DFT results

At the DFT (PBE) level, Ti₃SnO₈ (C2/m) (under biaxial strain of +1.2% in the (001) plane) shows a hole effective mass (harmonic mean over directions) of 2.398 m₀.

At the MACE-MPA-0 (machine-learned potential) level, Li₂MgSi₂O₆ (R3̄) shows a mean atomic volume of 10.7 A^3/atom.